Simulation summary

We ran rev-vdW-DF2 on AlI3 on Al-terminated Al3Ti(110) (remark: some starts fell apart, so it may be short-lived) and found that its shortest bond from adsorbate Al to surface Ti is 2.65 Å, its shortest bond from adsorbate Al to surface Al is 2.87 Å, its shortest bond from adsorbate I to surface Al is 2.81 Å and its longest Al-I bond length within the adsorbate is 2.85 Å.

We ran rev-vdW-DF2 on AlBr2I adsorbed on Al-terminated γ-TiAl(110) and found that its shortest bond from adsorbate Al to surface Ti is 2.67 Å, its shortest bond from adsorbate Al to surface Al is 2.79 Å, its shortest bond from adsorbate Br to surface Al is 2.54 Å, its shortest bond from adsorbate I to surface Al is 2.94 Å, its longest Al-Br bond length within the adsorbate is 2.58 Å and its Al-I bond length within the adsorbate is 2.69 Å.